Computed values

At the transition-state theory on optB88-vdW//r2SCAN+rVV10 level, the reaction O-[C4H12NSi]* + HfCp2Cl2 → O-Hf(C5H5)2Cl* + [C4H12NSi]Cl (HfCp2Cl2 = dichlorobis(cyclopentadienyl)hafnium) at a full inhibitor layer of bis(dimethylamino)dimethylsilane (bound by SiMe2(NMe2)2 + H* → SiC4H12N* + C2H7N; 2.1 per nm²) on amorphous SiO2 surface bearing 4.1 OH groups per nm² (surface cell area 1.45 nm², p = 10 Pa) (remark: not checked against measurements; a higher saddle may lie on the way; one patch of a glass that a learned potential made; the slab has a lower form; with estimated vibrations) shows a lg(k/s⁻¹) for the reaction starting from the adsorbed state, 250 °C of -19.2.